First-principles data

crystal; symmetry; method; remark; alloy formation enthalpy from the Fmmm parent compounds Ti5Al3 and Zr5Al3 [meV per atom]
Al3TiZr4; Fmmm, No. 69; PBEsol; doubtful: the cell and its end members may not have kept one structure; -15.23